formula  space group  case  theory  result
Mn6CN2  P-31m, no. 162  -  DFT-PBEsol  elastic stiffness constant C44 133.0 GPa; Poisson's ratio (Voigt–Reuss–Hill average) 0.308; longitudinal sound velocity v_l (polycrystalline) 7.352 km s⁻¹; transverse acoustic velocity v_T in polycrystalline form 3.874 km s⁻¹; Debye characteristic temperature from elastic data 612.8 K
LiLaPt2Al2  P-3m1, no. 164  -  PET-MAD-S 1.6 (machine-learned potential)  elastic stiffness constant C44 21.76 GPa; Poisson's ratio (Voigt–Reuss–Hill average) 0.353; longitudinal sound velocity v_l (polycrystalline) 3.689 km s⁻¹; transverse acoustic velocity v_T in polycrystalline form 1.758 km s⁻¹; Debye characteristic temperature from elastic data 221.4 K
BaSrSbCl  R3m, no. 160  -  SevenNet-0 (machine-learned potential)  elastic stiffness constant C44 25.39 GPa; Poisson's ratio (Voigt–Reuss–Hill average) 0.326; longitudinal sound velocity v_l (polycrystalline) 3.740 km s⁻¹; transverse acoustic velocity v_T in polycrystalline form 1.901 km s⁻¹; Debye characteristic temperature from elastic data 187.8 K
Fe6GaCd  P4/mmm, no. 123  constrained to the Fe6GaIn lattice  DFT-r2SCAN  elastic stiffness constant C44 110.0 GPa; maximum atom-resolved spin moment 2.795 Bohr magnetons